First-principles data

When a vacancy of In next to interstitial H in zinc-blende InP in F-43m (charge -1, spin 1/2, about Cs symmetry, nucleus: H with 1 P at 1.42 Å, part of the defect, 3.41 Å from the atom with the most spin) is calculated with HSE, the isotropic ¹H HFCC a_iso is 0.80 MHz, the ¹H dipolar hyperfine coupling T (A∥ = a_iso + 2T) is 2.01 MHz and the site spin magnetisation (Voronoi-cell integration) is 0.013 electrons. We ran HSE06//r²SCAN+rVV10 on the reaction O(surface) + F2(g) → 2 F(surface) + 1/2 O2(g) on F-modified monoclinic ZrO₂(001) carrying 7.5 bridging F per nm², after each of 2.8 O per nm² was replaced by 2 F (1.07 nm² surface cell) (remark: not checked against measurements; a rebuilt layer, which a real surface needn't reach) and found that its coverage-averaged reaction energy, 0 → this coverage is -4.71 eV. We ran ωB97M-V//r²SCAN+rVV10 on pyridine adsorbed on fluorinated α-Al2O3(0001), with 5.1 terminal F and 5.1 bridging F per nm² (intact molecule, surface coverage 0.73 nm^-2) (remark: not checked against measurements; a bond of the surface opens) and found that its electronic adsorption energy ΔE_ads, exothermic negative is -1.93 eV. When W incorporated on the Zn sublattice in ZnInGaO₄ in R3m (ordered host, 1×10²⁰ defects per cm³ in charge state +4, excluding free-carrier scattering) is calculated with r²SCAN + T-matrix and Boltzmann transport (remark: this method missed its lab check on dopants that give free carriers; the defect's scattering is probably a little low; the real, disordered material conducts heat much less well), the mean phonon relaxation rate due to defect scattering at 0.5 THz is 0.093 ns⁻¹ and the mean phonon relaxation rate due to defect scattering at 1 THz is 2.0 ns⁻¹. When Mg incorporated on the Al sublattice complexed with a vacant Al site in wurtzite AlN (M_tot = 2 μ_B at q = 0, M_tot = 3 μ_B at q = -1) is calculated with HISS + one-dimensional multiphonon theory with HSE06 coupling (remark: the spin is unsure; may be a broken-symmetry spin state; the carrier changes its orbital on the way; other routes probably dominate; such values missed their lab check badly, and real capture can be far faster), the direct multiphonon hole capture cross-section at room temperature, charge state -1 is 1.3e-17 cm². We ran HSE on Se incorporated on the O sublattice in quartz-type GeO₂ and found that its no-phonon line energy for electron trapping by the defect in charge state +1 is 3.50 eV, its reorganization energy for electron capture by the q = +1 defect is 0.92 eV, its average phonon energy for electron capture in charge state +1 is 61 meV, its S (Huang–Rhys, lower bound) for e⁻ capture at q = +1 is 15.0, its classical electron capture barrier for charge state +1 is 1.81 eV and its peak photon energy emitted if electron capture by the +1 charge state is radiative is 2.58 eV. When HiPr-amd adsorbed on Al/Cu-terminated θ-CuAl2(101) (HiPr-amd: N,N'-diisopropylacetamidine) is calculated with r²SCAN+rVV10//rev-vdW-DF2 (remark: the same calculation in rev-vdW-DF2 missed its lab check), the adsorbate binding energy (negative = attractive) is -1.71 eV and the formation energy (gas-phase references: CH₄, NH₃, H₂) is 5.89 eV. When the ligand transfer F* + Al(C2H5)3 → C2H5* + AlF(C2H5)2, which hands C2H5 to a top Si atom (originally bonded to 3 O and 1 F) on a-SiO₂ with 4.1 F/nm² (1.45 nm² surface cell) is calculated with ωB97M-V//r²SCAN+rVV10 (remark: r2SCAN+rVV10 missed its lab check on barriers; a higher saddle may lie on the way; one patch of a glass that a learned potential made; the surface is metastable, as it has a lower form), the ΔE‡ relative to the adsorbed state is 0.95 eV, the ETS − E_separated reactants is 0.18 eV and the Ea,rev (from the adsorbed products) is 1.42 eV. We ran HSE on N incorporated on the O sublattice in zircon (ZrSiO₄) (μ_tot(q = +2) = 1 μB, μ_tot(q = +1) = 0 μB, q = +1 in a metastable atomic configuration) (remark: one charge is never the lowest (negative U); the same atoms are lower as another defect) and found that its (+1/+2) charge transition level above the VBM is 1.49 eV and its (+1/+2) charge transition level below the CBM is 4.97 eV. We ran PBEsol ΔSCF on r²SCAN geometries on an Al atom (bonded to 1 O at 1.85 Å and 6 Ti at 2.73 to 2.85 Å; bonded to the added O; 0.3 Å into the electrode from the electrode's outer plane) at interstitial O (1.2 Å outside the electrode's outer plane) in a stack of amorphous HfO₂ capacitor with Ti₃AlC(001) electrodes (remark: atoms' shifts narrowly missed their lab check; one small model of the interface; includes a wider rearrangement of the stack; the stack's own moments are left out; the frozen core made Al's shifts 12% off in test molecules) and found that its ΔBE of Al 2p (reference: mean line inside the electrode, defect absent) is 0.06 eV, its Al 2p initial-state shift with respect to the average binding energy in the electrode interior of the defect-free stack is 0.02 eV and its final-state contribution to the Al 2p core-level shift relative to the mean line inside the electrode without the defect is 0.04 eV. When an ordered monolayer of the phosphonic acid C4H11O3P (R-PO(OH)2 → RPO3H* + H*, R = butyl, H* on a surface anion) on clean β-Ga₂O₃(010) (2-molecule cell, 2.91 molecules/nm²) is calculated with r²SCAN+rVV10 on rev-vdW-DF2 geometries (remark: not checked against measurements; the uncoated surface has a lower, rebuilt form; protons moved, so the layer isn't quite the equation's product; includes a rearrangement of the surface), the grafting energy per molecule from the vapour onto the ungrafted surface (favourable when negative) is -4.50 eV. We ran ωB97M-V/SMD//B3LYP-D4 on the second intermediate in the aqueous cleavage of the Si-N bond of SiF₃-NHSi(CH₃)₃ (a cluster model of SiCN) by water (3 further explicit waters, in pure water, associative path; at this point: adduct) and found that its Si–N(leaving group) Wiberg bond index is 0.70, its intrinsic atomic orbital partial charge on the central silicon atom is 1.95 e, its intrinsic atomic orbital (IAO) charge of the departing nitrogen is -1.14 e and its Wiberg bond order of the new Si–O bond is 0.69. When Zn diffusion along the Si-terminated 3C-SiC(111)/Cu(111) coincidence interface (13:9 supercell match, relative rotation 13.9°, with the strain (-1.4% and -1.4%) applied to SiC) is calculated with r²SCAN (remark: this method missed its lab check; an idealized interface), the sum of migration energy along [1̄01] and any defect formation energy is 1.61 eV, the sum of migration energy along [12̄1] and any defect formation energy is 1.61 eV, the change in diffusion activation energy from bulk to boundary (direction of lowest activation energy) is -0.30 eV and the ΔQ + E_seg for the direction of lowest activation energy, with ΔQ = Qgb − Q_bulk is -0.29 eV. We ran rev-vdW-DF2 on an ordered monolayer of the thiol C8H18S (R-SH → RS* + H*, R = octyl, H* on a surface anion) on bare tetragonal SrTiO3(001), SrO-ended (1-molecule cell, 3.3 molecules/nm²) (remark: this kind of calculation missed its lab check; such changes were mostly too negative) and found that its change in work function after coating, taken as the vacuum-level step with band bending neglected is 2.40 eV. When a Ga atom (bonded to 5 O; to 4 O without the defect; 2.29 Å from the defect) at interstitial H (charge +1; as a hydroxyl; nearest metals Ga at 2.3 Å, In at 2.7 Å, In at 2.7 Å, In at 2.9 Å and In at 2.9 Å) in amorphous 3:1:2 indium-gallium-zinc oxide is calculated with HSE06 on r²SCAN geometries (remark: such values missed their lab check; a learned potential made the glass; includes a lasting rearrangement of the glass), the C_Q(⁷¹Ga) is -9.3 MHz. When the surface reaction CpAl(N(CH₃)₂)2(ads) → Al(N(CH₃)₂)2(ads) + Cp(ads) on Al/Rh-terminated RhAl(110) is calculated with harmonic transition-state theory on optB88-vdW//rev-vdW-DF2 (remark: the same calculation in rev-vdW-DF2 missed its lab check on barriers; an adsorbate's ring lies on the surface, and has nearly left its metal; an earlier saddle may be higher), the log10 of the forward rate coefficient in s⁻¹ at 200 °C is 13.0, the log10 of the forward rate coefficient in s⁻¹ at 300 °C is 13.1 and the log10 of the forward rate coefficient in s⁻¹ at 400 °C is 13.1.